Computed values

1. monoclinic ordered Al0.5InGa0.5NAs (P2, monoclinic): r2SCAN+rVV10 (remark: doubtful: it includes the strain energy of another functional's geometry) ΔE_mix vs. Cmm2 In3GaN2As2 and Cmm2 Al3GaN2As2 0.478 meV atom⁻¹